DFT results

bare Pt(111) slab, C atom (in C8H10O2Ru; bonded to 2 H, C and Ru; one of 2 alike) of the adsorbed product of the step Ru(dmbd)(CO)3 → Ru(dmbd)(CO)2* + CO* (dmbd = 2,3-dimethylbutadiene), surface coverage 0.94 nm⁻²
functional: r2SCAN+rVV10
remark: the program warned about the relaxation's electronic state; the product may have lower forms
d(C–H): 1.08 angstrom
d(C–C): 1.41 angstrom
d(C–Ru): 2.26 angstrom
vertical distance above the highest heavy atom of the adsorbate-free surface: 3.3 angstrom

arsenic-doped 4H-SiC (P6_3mc) containing 1.0×10²¹ cm⁻³ of substitutional As_C (2.08% of that sublattice), ordered neutral h-site dopants, 4 Si neighbors, undoped-host lattice (r2SCAN), site sym. 3m, w/o SOC
functional: r2SCAN
remark: not checked against measurements; another form is close in energy, and other methods may prefer it
scattering potential of the dopant for conduction electrons (product of cell volume and r.m.s. matrix element, wave vector change 1.18 Å⁻¹, 0.00 eV from the band edge): 62 eV Å³

zinc indium gallium oxide ZnInGaO4 [R3m], calcium substituting for gallium, ordered structure, -1 charge state
functional: PBEsol
remark: its small supercell probably lowers the symmetry
d(Ca–O) for the 3 closest O atoms: 2.14 angstrom
Ca–O bond-stretching stiffness for each of the 3 O atoms closest to Ca: 7.6 eV/Å²
Ca–O distance (4th nearest O atom): 2.19 angstrom
Ca–O stretching force constant for the 4th nearest O atom: 5.4 eV/Å²
Ca–O distance (5th nearest O atom): 2.24 angstrom
Ca–O stretching force constant for the 5th nearest O atom: 4.3 eV/Å²

gaseous MoO2S⁺, doublet, cation of: dioxosulfidomolybdenum
functional: ωB97X-D3(BJ)
central atom–ligand distance d(Mo–O): 1.645 angstrom
Mo–S interatomic distance: 2.238 angstrom
O-Mo-O bond angle: 108 °
O–Mo–S angle: 106 °

O-site Cl dopant in amorphous InGaZnO (In/Ga/Zn = 3/2/1), oxygen position formerly bound to one gallium (1.97 Å) and three indium atoms (2.12, 2.19, 2.22 Å)
functional: r2SCAN
remark: a learned potential made the glass; not checked against measurements; one site in one model
(+/-) CTL below the CBM: -1.32 eV

monoclinic HfO2 [P21/c], interstitial H next to interstitial N, net spin 0 μB at charge 0 and 1 μB at charge -1
functional: DD-r2SCAN
remark: one charge is never the lowest (negative U)
offset ΔQ of the potential energy curve minima for charge states 0 and -1: 3.98 amu^½ Å
ΔR_max between charge states 0 and -1: 0.45 angstrom

4H-SiC, fluorine substituting for carbon, 4H polytype, charge +2, spin 1/2, on the quasi-cubic site of C, about Cs symmetry, nucleus: Si with 3 C at 1.82 to 1.85 Å and 1 F at 1.87 Å, 3.52 Å from the atom with the most spin
functional: PBEsol on HSE06 geometries
remark: this charge is never the stable one
spin density integrated over the atom's Voronoi cell: 0.043 electrons

loss of one F atom from adsorbed BHF2 to the Rh(111) surface, leaving BHF* and F*
functional: r2SCAN+rVV10//rev-vdW-DF2
remark: the same calculation in rev-vdW-DF2 missed its lab check; only an estimate, as no saddle converged; the slab's lower magnetic state isn't used; a reactant or product has no intact minimum
apparent activation energy relative to the gas-phase reactant: -0.23 eV